Computed values

In<sub>2</sub>Si<sub>2</sub>O<sub>7</sub> [#12], face: (0 0 1), rich: O | r²SCAN+rVV10 | surface energy of the most stable (001) termination in the O-rich limit: 1.53 J m-2